According to r2SCAN+U+rVV10, KVBr2F2 in P4/mmm has a magnetic energy difference ΔE = E_other − EFM (lowest-energy other order) of -30.7 meV per magnetic atom.
According to r2SCAN+U, cobalt trifluoride in I4/m has a magnetic energy difference ΔE = E_other − EFM (lowest-energy other order) of -164 meV per magnetic atom.
At the r2SCAN level, AgHF3 in Pnma shows a magnetic energy difference ΔE = E_other − EFM (lowest-energy other order) of -60 meV per magnetic atom.
According to r2SCAN+U, Mg2MnO3 in P2/c has a magnetic energy difference ΔE = E_other − EFM (lowest-energy other order) of -50 meV per magnetic atom.